Calculated properties

* AgPb$_{2}$MnCl$_{8}$ (P2/m, monoclinic): r2SCAN+U+rVV10 average Bader charge of Ag 0.78 e, average Bader charge of Pb 1.36 e, average Bader charge of Mn 1.51 e, average Bader charge of Cl -0.63 e
* VOBr (Pmmn): r2SCAN+U+rVV10 average Bader charge of V 1.86 e, average Bader charge of O -1.28 e, average Bader charge of Br -0.57 e
* ordered W$_{0.5}$Mo$_{0.5}$Cr (P4/mmm, tetragonal): r²SCAN average Bader charge of W -0.30 e, average Bader charge of Mo -0.13 e, average Bader charge of Cr 0.21 e
* Cu$_{6}$InO$_{8}$ (Fm-3m, cubic): r²SCAN average Bader charge of Cu 1.13 e, average Bader charge of In 2.00 e, average Bader charge of O -1.09 e
* MgNbNi$_{2}$ (P4/mmm, tetragonal): r²SCAN average Bader charge of Mg 1.54 e, average Bader charge of Nb 0.87 e, average Bader charge of Ni -1.21 e
* ScCuZnIn (F-43m, cubic): r²SCAN average Bader charge of Sc 1.44 e, average Bader charge of Cu -0.73 e, average Bader charge of Zn -0.53 e, average Bader charge of In -0.18 e
* Sr$_{2}$PdAg$_{3}$Zn$_{4}$ (P-4m2, tetragonal): r²SCAN average Bader charge of Sr 1.42 e, average Bader charge of Pd -0.82 e, average Bader charge of Ag -0.68 e, average Bader charge of Zn 0.00 e
* MgPd$_{4}$In (Cmmm, orthorhombic): r²SCAN average Bader charge of Mg 1.60 e, average Bader charge of Pd -0.54 e, average Bader charge of In 0.57 e
* HfPTe (Immm, orthorhombic): r²SCAN average Bader charge of Hf 1.77 e, average Bader charge of P -0.97 e, average Bader charge of Te -0.80 e
* La$_{7}$Bi$_{2}$SbN$_{2}$ (I4/mmm, tetragonal): r2SCAN+rVV10 average Bader charge of La 1.28 e, average Bader charge of Bi -1.75 e, average Bader charge of Sb -1.87 e, average Bader charge of N -1.81 e
* Ta$_{2}$VIr (P4$_{2}$/mmc, tetragonal): r²SCAN average Bader charge of Ta 0.78 e, average Bader charge of V 0.80 e, average Bader charge of Ir -2.36 e
* Sm$_{3}$InN (Pm-3m, cubic): r²SCAN average Bader charge of Sm 1.33 e, average Bader charge of In -2.04 e, average Bader charge of N -1.94 e